Computed values

When TiWO5 (space group No. 2) is calculated with r²SCANh, the calculated Eg (direct) is 3.60 eV, the calculated SOC-corrected band gap is 3.49 eV, the mass density is 6.65 g cm⁻³ and the formation energy with respect to competing phases is 33 meV/atom.